Within r²SCAN on r²SCAN+rVV10 geometries, reacted AlMe2Cl (split into C2H6Al (on Al and O) and Cl (on Al)) on clean amorphous Al2O3 surface (adsorbate coverage of 0.90 per nm²) (remark: one small patch, and a learned potential made the glass; other products may be lower) is found to have a ΔE_vac (adsorbate-covered minus adsorbate-free surface) of -0.54 eV.
Within r²SCAN on r²SCAN+rVV10 geometries, reacted HF (split into F (on Hf) and H (on O)) on monoclinic HfO2(-111) hydroxylated to 2.3 bridged and 2.3 terminal OH groups/nm² (adsorbate coverage of 0.76 per nm²) (remark: other products may be lower) is found to have a ΔE_vac (adsorbate-covered minus adsorbate-free surface) of -0.10 eV.